{"formula": "Zr₄GeTe₅", "sg": "#12", "xc": "r²SCAN+rVV10", "magnetic moment per atom [μB/atom]": 0.00}
{"formula": "Ru₂WSi", "sg": "#123", "xc": "r²SCAN", "magnetic moment per atom [μB/atom]": 0.00}
{"formula": "MgCu₅Ga₇", "sg": "#44", "xc": "r²SCAN", "magnetic moment per atom [μB/atom]": 0.00}
{"formula": "YSbSe3", "sg": "R3m", "xc": "rev-vdW-DF2", "magnetic moment per atom [μB/atom]": 0.00}
{"formula": "holmium tritelluride (HoTe₃)", "sg": "#63", "xc": "r²SCAN+D3", "remark": "4f moments left out", "magnetic moment per atom [μB/atom]": 0.00}
{"formula": "Rb3Mo2Cl9", "sg": "P63/mmc", "xc": "r²SCAN+U+rVV10", "magnetic moment per atom [μB/atom]": 0.00}
{"formula": "Cd3(AsO4)(BO3)", "sg": "Pna21", "xc": "r²SCAN", "magnetic moment per atom [μB/atom]": 0.00}
{"formula": "Cu₂MgIn₂S₅", "sg": "#122", "xc": "r²SCAN", "magnetic moment per atom [μB/atom]": 0.00}
{"formula": "MgCd₃(CO₃)₄", "sg": "#148", "xc": "r²SCAN+rVV10", "magnetic moment per atom [μB/atom]": 0.00}
{"formula": "TaNbV", "sg": "#42", "xc": "r²SCAN", "magnetic moment per atom [μB/atom]": 0.00}
{"formula": "rutile hafnium oxide", "sg": "#136", "xc": "HSE", "magnetic moment per atom [μB/atom]": 0.00}
{"formula": "Ag₈PtIn₇Te₈Se₈", "sg": "#1", "xc": "r²SCAN+rVV10", "magnetic moment per atom [μB/atom]": 0.00}
{"formula": "Lu₂AsTe", "sg": "#166", "xc": "r²SCAN+rVV10", "magnetic moment per atom [μB/atom]": 0.00}
{"formula": "Li₇Pd₅", "sg": "#12", "xc": "r²SCAN", "magnetic moment per atom [μB/atom]": 0.00}
{"formula": "Hf₃Ni₄Ge₂Si₂", "sg": "#71", "xc": "r²SCAN", "magnetic moment per atom [μB/atom]": 0.00}
{"formula": "Na₂CdGe₂Se₆", "sg": "#9", "xc": "HSE06+D3", "magnetic moment per atom [μB/atom]": 0.00}
{"formula": "ZrTa₂B₄", "sg": "#71", "xc": "r²SCAN", "magnetic moment per atom [μB/atom]": 0.00}
{"formula": "Ba₃LaIn₄", "sg": "#123", "xc": "GGA-PBEsol", "magnetic moment per atom [μB/atom]": 0.00}
{"formula": "Hf6PtBi2", "sg": "P-62m", "xc": "r²SCAN", "magnetic moment per atom [μB/atom]": 0.00}
{"formula": "ferric titanate (Fe₂TiO₅)", "sg": "#63", "xc": "r²SCAN+U+rVV10", "magnetic moment per atom [μB/atom]": 0.00}
{"formula": "Ti₄NH₃", "sg": "#166", "xc": "r²SCAN", "magnetic moment per atom [μB/atom]": 0.00}
{"formula": "Mg3N2", "sg": "Pmma", "xc": "r²SCAN+rVV10", "magnetic moment per atom [μB/atom]": 0.00}
{"formula": "Nb₂CS MAX phase", "xc": "GGA-PBEsol", "magnetic moment per atom [μB/atom]": 0.00}
{"formula": "Mg₅₆Si₇N₄₈Te", "sg": "#22", "xc": "r²SCAN", "magnetic moment per atom [μB/atom]": 0.00}